First-principles data

GGA-PBEsol gives Ga4C2SSe (I-4) (keeping the Al4C2SSe lattice) a harmonic mean of the directional hole effective masses of 0.294 m_0, an arithmetic mean of the Voigt and Reuss shear moduli of 62.08 GPa, an aggregate Young's modulus Y (VRH) of 162.2 GPa, a stiffness matrix element C11 of 197.6 GPa and a stiffness matrix element C12 of 107.1 GPa.